Ru [P63/mmc], Mn-Mn pair (Mn on Ru's site), 96-site supercell, 2.71 Å apart, on lattice sites 2.71 Å apart, sharing 4 host neighbours, antiparallel moments by RPBE on rescaled r²SCAN geometries (remark: the same calculation in r2SCAN missed its lab check on indium's pairs in Cu and Ag; the functionals find different magnetic states) => E$_b$ (positive if bound) 0.009 eV
Mo [Im-3m], Cu-P pair (Cu on Mo's site and P on Mo's site), 108-site supercell, 4.45 Å apart, on lattice sites 4.46 Å apart, sharing 2 host neighbours by PBEsol on rescaled r²SCAN geometries (remark: the same calculation in r2SCAN missed its lab check on indium's pairs in Cu and Ag; may not be converged with the k-mesh) => E$_b$ (positive if bound) 0.015 eV
cubic copper (Cu) [Fm$\bar{3}$m, cubic], Mo_Cu–Ti_Cu defect pair, 108-site cell, d$_{pair}$ = 4.41 Å, site-to-site distance 4.37 Å, 2 host neighbors in common by r2SCAN meta-GGA (remark: this method missed its lab check on indium's pairs in Cu and Ag; the interaction reaches far, so further shells and periodic images may matter) => E$_b$ (positive if bound) 0.178 eV